Calculated properties

Compound; System; Functional; Remark; Isotropic ⁷³Ge hyperfine constant [MHz]; Anisotropic ⁷³Ge hyperfine coupling constant b (A∥ = a + 2b) [MHz]
germanium (Ge); N–vacancy pair (N_Ge–V_Ge), at the measured lattice, charge -2, spin 1/2, about Cs symmetry, nucleus: Ge with 4 Ge at 2.46 to 2.50 Å, 4.44 Å from the atom with the most spin, mean of 2 alike; r²SCAN on HSE06 geometries; "probably depends on the cell's size; sensitive to the k-mesh; the isotropic part lacks core polarization"; -8.69; -0.95